Computed values

Calculations on an O vacancy (charge +1; the missing O was bonded to 2 In, 1 Ga and 1 Zn; nearest metals Ga at 2.1 Å, In at 2.1 Å, Zn at 2.6 Å, In at 2.6 Å and Zn at 3.5 Å) in amorphous InGaZnO4 with a low mass density of 4.75 g cm⁻³ with HSE06 on r²SCAN geometries (remark: not checked against measurements; a learned potential made the glass; this form is never the stable one in HSE06) yield a standard deviation of the whole ESR pattern from In, Ga and H hyperfine splittings of 231.2 mT, a standard deviation of the whole ESR pattern from In, Ga and H hyperfine splittings (without the nucleus that adds most) of 30.5 mT and a participation ratio of the spin (as a share of a cell of about 170 atoms) of 0.056.
With RPBE//rev-vdW-DF2, we obtain for BH2OC(CH3)(CHC(CH3)(O))* → BHOC(CH3)(CHC(CH3)(O))* + H* on Ru(10-11) (remark: further bonds break past the saddle; the top lies below the separated reactants or products) an activation barrier from the adsorbed reactant of -0.02 eV and an energy of the transition state relative to the gas-phase reactant of -0.87 eV.
With r²SCAN+rVV10, we obtain for the reaction O-H* + SiMe2(nBu)(NMe2) → O-SiMe2(nBu)* + HNMe2 (SiMe2(nBu)(NMe2) = butyl(dimethylamino)dimethylsilane) on amorphous SiO2 film surface with an areal OH density of 4.1/nm² (supercell area of 1.45 nm²) (remark: one patch of a glass that a learned potential made; the slab has a lower form) a Bader charge of the reacting Si atom at the transition state of 2.98 e and a Bader charge of the reacting N atom at the transition state of -1.18 e.
Calculations on the reaction O-H* + Hf(NEtMe)4 → O-Hf(NEtMe)3* + HNEtMe (Hf(NEtMe)4 = tetrakis(ethylmethylamido)hafnium) at a full inhibitor layer of acetylacetone (enol) (bound by Hacac + OH* → C5H7O2* + H2O; 3.3 per nm²), less one molecule per cell, on amorphous HfO2 film surface with an areal OH density of 6.7/nm² (supercell area of 1.19 nm²) with r²SCAN+rVV10 (remark: not checked against measurements; crowded by its periodic images; one patch of a glass that a learned potential made) yield an activation barrier (from the adsorbed state) of 1.56 eV.
With rev-vdW-DF2//r²SCAN+rVV10, we obtain for the etch step (*Ge)2(*GeF)SiF + HF(g) → (*Ge)2SiF2 + *GeHF (HF breaking the Si-Ge dimer bond) on Si0.5Ge0.5(100)-2×1 capped with one F per dimer atom (starting geometry around one Si atom: Si-F bond of 1.59 Å, Si-Ge bonds of 2.38, 2.39 and 2.46 Å, in a cell of 1.22 nm²) (remark: r2SCAN+rVV10 missed its lab check on barriers; one random arrangement of the alloy) an activation barrier (from the adsorbed state) of 1.20 eV, a transition-state energy (relative to the separated reactants) of 0.85 eV and a reverse barrier of 2.34 eV.
Calculations on CH3CH2OH* → CH3CH2O* + H* on Rh(111) precovered with 6.0 Cl/nm² (A = 1.01 nm²) with r²SCAN+rVV10//rev-vdW-DF2 (remark: the same calculation in rev-vdW-DF2 missed its lab check on clean surfaces' barriers; the slab's lower magnetic state isn't used) yield an activation barrier from the adsorbed reactant of 1.18 eV, a reverse activation barrier from the separately adsorbed products of 0.79 eV and an energy of the transition state less that on the clean surface, both relative to the gas of 0.23 eV.